With PBEsol on HSE06 geometries, we obtain for the Hf-N pair (Hf_Al–Nᵢ) in w-AlN (charge +1, spin 1/2, about C1 symmetry, nucleus: Al with 4 N at 1.86 to 1.93 Å, 2.35 Å from the atom with the most spin) (remark: the isotropic part lacks core polarization) a ²⁷Al Fermi contact coupling A_iso of 28.4 MHz and a b(²⁷Al) = (A_∥ − A_iso)/2 of 4.58 MHz.
With HSE06 hybrid DFT, we obtain for Hf on Al's site next to a vacancy of Al in theta-Al2O3 [C2/m] (charge +1, spin 3/2, on the Al site with 4 O at a mean 1.77 Å and the Al site with 4 O at a mean 1.77 Å, about Cs symmetry, nucleus: Al with 6 O at 1.87 to 2.00 Å, 1.89 Å from the atom with the most spin, mean of 2 alike) (remark: the ground state is unsure; the isotropic part lacks core polarization) a ²⁷Al Fermi contact coupling A_iso of -7.41 MHz and a b(²⁷Al) = (A_∥ − A_iso)/2 of 0.37 MHz.